Simulation summary

* reaction Ru(acac)2(CO)2* → Ru(acac)(CO)2* + acac* on Al-terminated RuAl(100) precovered with 22.3 Ru per nm², 1.61 nm² cell, acac: acetylacetonate: rev-vdW-DF2 (remark: this method missed its lab check on clean surfaces' barriers; the program warned about an electronic state; the search may have missed a lower arrangement of the layer; the clean surface was searched harder than the layer; DFT didn't follow the whole path; it binds differently on the clean surface) transition-state energy relative to that on the clean surface, both referenced to the gas phase -1.08 eV
* an O vacancy near the interface of SiO2 on the polar faces of 4H-SiC (model 3), 5.2 Å into the amorphous SiO2 from interface 2, the C face, (000-1), of 4H-SiC against SiO2, at a site bonded to 2 Si, Fermi level at the VBM of 4H-SiC, against O2 molecules: HISS (remark: one site in one model; not checked against measurements) formation energy (q = +1) 5.73 eV, formation energy (q = 0) 6.36 eV
* NO adsorbed on Rh(111) precovered with hexafluoroacetylacetonate at 1.3 per nm², 1.57 nm² cell, hfac: hexafluoroacetylacetonate: r2SCAN+rVV10//rev-vdW-DF2 (remark: the same calculation in rev-vdW-DF2 missed its lab check on clean surfaces; the slab's lower magnetic state isn't used; the clean surface's cell may differ in width) change in adsorption energy relative to the clean surface (positive = weaker binding) 0.05 eV
* amorphous In-Ga-Zn oxide (In:Ga:Zn = 1:1:4), Zn atom (bonded to 3 O; to 4 O without the defect; 2.06 Å from the defect) at an O vacancy (charge 0; the missing O was bonded to 3 Zn; nearest metals Zn at 1.6 Å, Zn at 1.7 Å, Zn at 2.1 Å, Zn at 3.0 Å and Zn at 3.0 Å): LAK on r2SCAN geometries (remark: such values missed their lab check; a learned potential made the glass) ⁶⁷Zn quadrupole coupling constant (C_Q) -32.9 MHz
* gaseous ScCp2(SiH3), name: bis(cyclopentadienyl)(silyl)scandium: ωB97M-V//ωB97X-D3(BJ) cation energy change on optimisation from the neutral molecule's geometry (cation isomerises) -0.68 eV, E(anion, optimized) − E(anion, neutral geometry) -0.19 eV
* β-gallium oxide in C2/m, Ag<sub>Ga</sub> defect, charge -1, spin 1/2, on the Ga site with 6 O at a mean 2.00 Å, about C1 symmetry, nucleus: Ga with 6 O at 1.95 to 2.10 Å, 3.14 Å from the atom with the most spin: PBEsol on HSE06 geometries (remark: the isotropic part lacks core polarization) ⁶⁹Ga isotropic hyperfine coupling -20.7 MHz, ⁶⁹Ga anisotropic hyperfine parameter b (A∥ = a + 2b) -0.33 MHz
* amorphous In-Ga oxide (In:Ga = 1:5), Ga atom (bonded to 5 O; 3.14 Å from the defect) at an O vacancy (charge +2; the missing O was bonded to 1 In and 2 Ga; nearest metals Ga at 2.4 Å, Ga at 2.6 Å, In at 2.6 Å, In at 3.0 Å and Ga at 3.1 Å): DFT-r2SCAN (remark: not checked against measurements; a learned potential made the glass; includes a lasting rearrangement of the glass; without the cell's charged background, about 0.2 eV higher per unit of positive charge; with the core hole its sign may differ) Ga 1s binding energy shift in the initial-state approximation, relative to the Ga mean in the pristine film 0.01 eV, initial-state ΔBE(Ga 1s) vs. the same atom without the defect -0.01 eV
* *C<sub>2</sub>H<sub>5</sub> → *C<sub>2</sub>H<sub>4</sub> + *H on NiAl(100) (Al-terminated): harmonic transition-state theory on optB88-vdW//rev-vdW-DF2 (remark: the same calculation in rev-vdW-DF2 missed its lab check on barriers) log10 k<sub>fwd</sub> (s⁻¹) at 200 °C 2.3, log10 k<sub>fwd</sub> (s⁻¹) at 300 °C 4.0, log10 k<sub>fwd</sub> (s⁻¹) at 400 °C 5.1, log₁₀(k_−1/s⁻¹), reverse step, per site with θ = 1 for each reacting adsorbate, T = 300 °C -0.5